Calculated properties

[r2SCAN+U] Ca2V3O8 (P63): average on-site force constant of Ca = 160 N/m, average on-site force constant of V = 323 N/m, average on-site force constant of O = 203 N/m
[r2SCAN+rVV10] GaIn₂F₅ (C2/c, No. 15): average on-site force constant of In = 48 N/m, average on-site force constant of Ga = 354 N/m, average on-site force constant of F = 108 N/m